Calculated properties

Crystal & Symmetry & Case & Functional & Result \\
\hline
AlB5As6 & Amm2 & at 0.5 GPa & PBE+D3(BJ) & longest distance from As to its first shell of neighbours 2.035 Å; change in volume -1.775 % \\
As$_7$Ga$_5$In$_2$ & P1, #1 & - & DFT (r2SCAN) & longest distance from As to its first shell of neighbours 2.632 Å \\
InGaPAs & Pmn21 & -1% biaxial strain in the (001) plane & DFT-PBE & longest distance from As to its first shell of neighbours 2.663 Å; strain normal to the (001) plane 0.942 % \\
Ga6PNAs3Sb & Cm & -1% biaxial strain in the (010) plane & DFT-PBE & longest distance from As to its first shell of neighbours 2.474 Å; strain normal to the (010) plane 0.637 % \\
AsFSn$_2$ & Pmn2$_1$, #31 & - & rev-vdW-DF2 & longest distance from As to its first shell of neighbours 2.787 Å \\
Al$_3$As$_2$Sb & Imm2, #44 & - & DFT-PBEsol & longest distance from As to its first shell of neighbours 2.486 Å \\